DFT results

compound  symmetry  functional  DOS near E_F (about ±0.4 eV) [states/eV per atom]
orthorhombic InCu₄Pd  Cmmm  DFT-PBEsol  0.351